First-principles data

crystal & case & theory & remark & result \\
\hline
polar orthorhombic (Pca21) Hf0.25Zr0.75O2 with Al on 6.25% of the cation sites and compensating vacancies on 1.56% of the O sites & stress-free, one quasi-random Zr23Hf7Al2O63 cell, single domain, axis 1 the long one and 3 along the polarization as counted from fluorite & r2SCAN+rVV10 & not checked against measurements & piezoelectric stress coefficient e31 -1.49 C m⁻²; piezoelectric stress coefficient e32 -1.81 C m⁻²; piezoelectric stress coefficient e15 -0.21 C m⁻²; piezoelectric stress coefficient e24 1.01 C m⁻² \\
amorphous In-Ga oxide (In:Ga = 1:5) & Ga atom (bonded to 4 O; 3.68 Å from the defect) at an O vacancy holding one H (charge -1; as H on metal; the missing O was bonded to 1 In and 2 Ga; nearest metals Ga at 1.6 Å, Ga at 2.0 Å, In at 2.2 Å, Ga at 3.3 Å and Ga at 3.3 Å) & r²SCAN & not checked against measurements; a learned potential made the glass; metals trap two of the electrons, and in HSE06 such forms are almost never as stable as charge +1; without the cell's charged background, about 0.2 eV higher per unit of positive charge; with the core hole its sign may differ & Ga 1s XPS binding energy shift (initial-state approximation) referenced to the mean of all Ga sites in the defect-free film 0.01 eV; initial-state Ga 1s core-level shift (CLS) from the same atom's binding energy in the pristine structure -0.19 eV \\